Calculated properties

triclinic NbSe<sub>2</sub>Cl<sub>2</sub> in P-1, 2D slab, 2 layers by LDA → theoretical smallest direct gap 1.064 eV
(010) monoclinic Ga<sub>6</sub>PAs<sub>5</sub> surface in Cm, 6.0 Å film by HSE06@PBE → theoretical smallest direct gap 1.294 eV